Computed values

Calculations on a neutral Zn vacancy (site 2 of 4) in Mg3AgZn8 (space group P3m1) (36-atom cell) with DFT-r2SCAN yield a mean density of states in a window of roughly ±0.4 eV centred on EF of 0.236 states/eV per atom.

With DFT-HSE06, we obtain for the (11-20) surface of LaNiGa (space group P63/mmc) (4.3 Å film) a work function of 3.5 eV.

With MACE-MPA-0 (machine-learned potential), we obtain for Cl substituting for Te (Cl_Te) (site 1 of 3) in Cd5MgTe6 (space group P-4m2, tetragonal) (1 out of 12) a substitution energy of -0.1 eV.

With DFT-PBEsol, we obtain for the (11-20) surface plane of NiRuSi3W (space group R3m, rhombohedral) (film thickness 5.8 Å) a mean density of states in a window of roughly ±0.2 eV centred on EF of 0.709 states/eV per atom.